Calculated properties

formula  symmetry  system  method  remark  result
Cd3ZnSeTe3  Pmm2  Bi on the Te site (Bi(Te)) (next to 3 Cd and 1 Zn), 1/12 substitution  DFT (LDA)  doubtful  total spin moment per cell 0.000 μB; largest on-site spin moment 0.000 μB
ordered Cd0.5Zn0.5O  Cm  Cu on the Cd site (Cu(Cd)) (site 2 of 2), with 12.5% copper  DFT-r2SCAN  -  total spin moment per cell 1.001 μB; largest on-site spin moment 0.649 μB
hexagonal indium(III) nitride  -  Ag on the In site (Ag(In)), 1/18 substitution  DFT-PBEsol  -  total spin moment per cell 2 μB; largest on-site spin moment 0.377 μB
Ba2AuO2Cl  R-3m  neutral Ba vacancy, 42-atom cell  DFT (LDA)  -  total spin moment per cell 2 μB; largest on-site spin moment 0.178 μB
tetradymite (Bi2Te2S)  -  Gd on the Bi site (Gd(Bi)), 1/14 substitution  r2SCAN+D3(BJ)  -  total spin moment per cell 7 μB; largest on-site spin moment 6.974 μB
HgC4N2H4Br2  C2/m  neutral C-on-N antisite, 26-atom cell  DFT (LDA)  -  total spin moment per cell 0.942 μB; largest on-site spin moment 0.207 μB
Cu2MnZrS4  Fmm2  neutral Cu on the Zr site (Cu(Zr)), 32-atom simulation cell  DFT-PBEsol  doubtful  total spin moment per cell 0.180 μB; largest on-site spin moment 3.937 μB
wolframite-type magnesium tungsten oxide  -  Cu on the Mg site (Cu(Mg)), with 25% copper  DFT-r2SCAN  -  total spin moment per cell 1 μB; largest on-site spin moment 0.723 μB
MgCdZnSe3  P3m1  As on the Se site (As(Se)) (next to 1 Cd and 3 Mg), 1/12 substitution  PBEsol+D3(BJ)  doubtful: the moment doesn't fit the electron count, so bands are partly filled on this k-mesh  total spin moment per cell 0.742 μB; largest on-site spin moment 0.210 μB
CsNa2SbSe4  I-42m  P substituting for Se, 1 in 16  HLE16  -  total spin moment per cell 0.998 μB; largest on-site spin moment 0.466 μB
CuPN2  I-42d  Mo substituting for P, 25% Mo  DFT-PBEsol  -  total spin moment per cell 0.910 μB
BiSF  Pnma  neutral F self-interstitial (F(i)), 24-atom simulation cell  r2SCAN+D3(BJ)-ATM  -  total spin moment per cell 1 μB; largest on-site spin moment 0.451 μB